According to DFT-r2SCAN, Na3SbS4 [I-43m] (remark: signs depend on the cell's orientation) has a Pockels coefficient (r41) of -3.50 pm/V. According to r2SCAN and r2SCAN+rVV10, AsS2 [P21] (remark: signs depend on the cell's orientation) has a Pockels coefficient (r52) of -0.07 pm/V and a Pockels coefficient (r63) of -0.05 pm/V. According to DFT-r2SCAN, Mg₄B₆O₁₂S [No. 217] (remark: signs depend on the cell's orientation) has a Pockels coefficient (r41) of -0.03 pm/V. At the DFT-r2SCAN level, LaYZn₂As₂O₂ [No. 99] (remark: signs depend on the cell's orientation) shows a Pockels coefficient (r33) of -1.70 pm/V, a Pockels coefficient (r13) of 0.75 pm/V and a Pockels coefficient (r51) of -0.10 pm/V. According to r2SCAN and r2SCAN+rVV10, Se2O2F2 [C2] (remark: signs depend on the cell's orientation) has a Pockels coefficient (r12) of 19.0 pm/V, a Pockels coefficient (r22) of 14.5 pm/V, a Pockels coefficient (r61) of 10.7 pm/V, a Pockels coefficient (r32) of -5.69 pm/V, a Pockels coefficient (r52) of -4.75 pm/V and a Pockels coefficient (r63) of -3.93 pm/V. At the DFT-r2SCAN level, BaPt₂S₃ [No. 92] (remark: signs depend on the cell's orientation) shows a Pockels coefficient (r41) of -0.46 pm/V. At the r2SCAN and r2SCAN+rVV10 level, ZnGaAlTe₃Se [No. 1] (remark: signs depend on the cell's orientation) shows a Pockels coefficient (r21) of 0.16 pm/V, a Pockels coefficient (r31) of 0.12 pm/V, a Pockels coefficient (r13) of -0.11 pm/V, a Pockels coefficient (r61) of -0.09 pm/V, a Pockels coefficient (r53) of 0.04 pm/V and a Pockels coefficient (r12) of 0.02 pm/V. According to r2SCAN and r2SCAN+rVV10, hexagonal BaBr₂ [No. 189] (remark: signs depend on the cell's orientation) has a Pockels coefficient (r11) of 0.41 pm/V. At the r2SCAN and r2SCAN+rVV10 level, ordered Mg₀.₇₅Hg₀.₂₅Te [No. 215] (remark: signs depend on the cell's orientation) shows a Pockels coefficient (r41) of -6.38 pm/V. According to r2SCAN and r2SCAN+rVV10, BaAu₂SnS₄ [No. 20] (remark: signs depend on the cell's orientation) has a Pockels coefficient (r63) of -2.29 pm/V, a Pockels coefficient (r41) of -2.25 pm/V and a Pockels coefficient (r52) of -0.22 pm/V. According to DFT-r2SCAN, CuPt-type In₀.₅Ga₀.₅P (remark: signs depend on the cell's orientation) has a Pockels coefficient (r33) of -3.46 pm/V, a Pockels coefficient (r22) of 1.19 pm/V, a Pockels coefficient (r51) of 0.75 pm/V and a Pockels coefficient (r13) of 0.67 pm/V. According to r2SCAN and r2SCAN+rVV10, InPSe₂S₂ [No. 5] (remark: signs depend on the cell's orientation) has a Pockels coefficient (r43) of 4.16 pm/V and a Pockels coefficient (r22) of -0.93 pm/V.